Calculated properties

crystal, symmetry, system, method, remark, defect formation enthalpy ΔHf [eV]
Hf2ZrSn3N8, P1, "neutral Zr-on-Sn antisite (site 2 of 3), 28-atom cell, from the pure elements", r2SCAN meta-GGA, doubtful: it includes the strain energy of another functional's geometry, -4.2
HfB2, P-3m1, "neutral N interstitial, 54-atom cell, B-rich", LAK, doubtful: it includes the strain energy of another functional's geometry, 4.3